DFT results

r2SCAN with HSE06 band edges run on CuAu-ordered Ga₀.₅Al₀.₅As (P4̄m2), Ir(Ga), alloy with ordered site occupancies (remark: such peaks were too low in GaN) finished: emission peak if radiative (hole capture at charge -1) = 0.95 eV
r2SCAN+rVV10 with HSE06 band edges + a polaron self-interaction correction run on ordered Mg₀.₇₅Cd₀.₂₅Te (P4̄3m), Pᵢ, alloy with ordered site occupancies (remark: a lower state may be missing; a charge may not be stable; such peaks were too low in GaN) finished: emission peak if radiative (electron capture at charge 0) = 0.90 eV